Within DFT (PBEsol), Si at the coincidence-site interface formed by Cu(111) and 3C-SiC(-1-1-1) with C termination (one solute atom per 0.72 nm², matched at 13:9 surface cells, rotated by 13.9°, SiC strained by -1.4% and -1.4%) (remark: the same calculation in r2SCAN missed its lab check; an idealized interface, with no sites tried inside the SiC; includes a transfer of charge that parted faces wouldn't have) is found to have a Rice-Wang strengthening energy per solute atom (positive = strengthening, negative = embrittling), solute remaining on the SiC surface of -1.28 eV.